DFT results

Compound & Space group & Method & Remark & Result \\
\hline
tetragonal Bi₃FeRh₄La₂ & P4̄m2 & DFT (r2SCAN) & not the ground state & C13 110.6 GPa; C33 153.5 GPa; C44 32.83 GPa; maximum atom-resolved spin moment 3.249 μ_B; Hill-averaged Poisson ratio 0.398; longitudinal wave velocity of the polycrystalline aggregate 3.677 km s⁻¹ \\
NbRh2Co & P4/mmm & DFT (PBEsol) & - & C13 201.3 GPa; C33 426.5 GPa; C44 184.7 GPa; Hill-averaged Poisson ratio 0.263; longitudinal wave velocity of the polycrystalline aggregate 6.577 km s⁻¹; transverse sound velocity vt of the polycrystalline aggregate 3.731 km s⁻¹ \\
hexagonal BaKSb & P6̄2m & DFT (PBEsol) & - & C13 15.00 GPa; C33 45.31 GPa; C44 15.01 GPa; Hill-averaged Poisson ratio 0.263; longitudinal wave velocity of the polycrystalline aggregate 3.176 km s⁻¹; transverse sound velocity vt of the polycrystalline aggregate 1.802 km s⁻¹ \\
KLaS2 & R-3m & DFT (r2SCAN) & - & C13 22.45 GPa; C33 56.48 GPa; C44 22.64 GPa; Hill-averaged Poisson ratio 0.246; longitudinal wave velocity of the polycrystalline aggregate 4.600 km s⁻¹; transverse sound velocity vt of the polycrystalline aggregate 2.671 km s⁻¹ \\